Simulation summary

crystal & symmetry & system & functional & remark & result & experiment \\
\hline
GaAl2Mo3Sb3 & Fmm2 & - & SG4 & - & ΔHf -0.2 eV per atom & - \\
Cs2NaZnF6 & Fm-3m & - & HSE06 & - & calculated band gap Eg 0.0 eV & - \\
alpha-Ta & - & - & r2SCAN+SOC & - & average DOS within approximately ±0.2 eV of the Fermi level 1.311 states/eV per atom; average electron speed at the Fermi level 5.916 10⁵ m/s; direction-averaged Drude plasma frequency 8.665 eV; orientationally averaged ρλ figure of merit 4.379 10⁻¹⁶ Ω m² & plasma energy 6.2 eV \\
InNaSe2 & P-3m1 & - & r2SCAN & - & cell length a 3.980 Å; c-axis lattice parameter 7.057 Å; volumetric mass density 5.072 g cm⁻³; mean nearest-neighbor separation 2.839 Å; minimum first-shell distance around In 2.776 Å; longest In–X distance (X = first-shell neighbor) 2.776 Å & - \\
PdP2 & C2/c & - & r2SCAN & - & mean atomic volume 17 Å^3/atom & - \\
ordered MoS0.5Te1.5 & P-3m1 & -1% (0001) biaxial strain & rVV10 & - & mean atomic volume 24 Å^3/atom & - \\
GaCl3 & P-1 & at 3 GPa & HSE06+D3 & without LO-TO splitting & highest Γ-point phonon frequency 456 cm^-1 & - \\
Al5Rh3Ir2 & P4/mmm & - & PBEsol & - & mean atomic volume 13 Å^3/atom & - \\